The (201) face of RhW [P4/mmm] was studied in r2SCAN meta-GGA, where its surface energy equals 3.14 J m⁻².
Cs6Te [Fd-3m] was studied in r2SCAN meta-GGA, where its formation enthalpy equals -0.33 eV atom⁻¹.
PbSb2 [P4/nmm] was studied in r2SCAN+rVV10, where its ratio of the second-largest to the largest principal plasma energy equals 0.62, its total solar absorptance of a smooth, flat surface equals 11 %, its visible light transmittance of a film 10 nm thick equals 20 %, its LSPR quality factor −ε′/ε″ (λ = 633 nm) equals 2.73, its optical reflectance for 633 nm light equals 89 % and its ΔR between polarizations at 633 nm equals 4 points.
The (110) surface of MoB2O6 [C2] was studied in r2SCAN meta-GGA (remark: may be polar), where its surface energy equals 1.02 J m⁻².
Within r2SCAN meta-GGA, the (141) face of NbSc2C3 [Immm] is found to have a surface energy of 1.56 J m⁻².
ordered ZnSe0.75S0.25 [P-43m] was studied in r2SCAN meta-GGA, where its shear modulus of elasticity equals 31 GPa and its Young's modulus E equals 81 GPa.
The (110) face of Be3ZnSe4 [P-43m] was studied in r2SCAN+rVV10, where its surface energy equals 0.64 J m⁻².
SrGeSi4 [P-3m1] was studied in r2SCAN meta-GGA, where its width of the energy window where the principal components of Re ε differ in sign equals 0.00 eV, its chroma C* equals 3, its L* equals 71, its a* equals 2, its colour coordinate b* equals -3 and its total solar absorptance of a smooth, flat surface equals 60 %.
Within r2SCAN meta-GGA, CsAsTeO6 [P312] (temperature: 300) is found to have a κ_ph ∥ c (300 K, BTE, r2SCAN) of 1.21 W m-1 K-1.
PtMgO3 [R-3] (temperature: 300) was studied in r2SCAN meta-GGA, where its κ_ph ∥ c (300 K, BTE, r2SCAN) equals 13.73 W m-1 K-1.
AlSnNbO6 [P42nm] was studied in SCAN, where its computed band gap equals 2.20 eV.
Ag9Ti4C3 [P-3m1] was studied in r2SCAN meta-GGA, where its net magnetic moment μ equals 0.00 μ_B/atom.